Calculated properties

Task: estimate the EAM (force field) result for Cu4Al (P2_13) ((001) biaxial strain, ε = +3%).
Answer: volume 12.9 A^3/atom

Task: estimate the PET-OMAD-S+D3(BJ) (machine-learned potential) result for In3PAs2 (Imm2) ((001) biaxial strain, ε = +0.8%).
Answer: volume 26.6 A^3/atom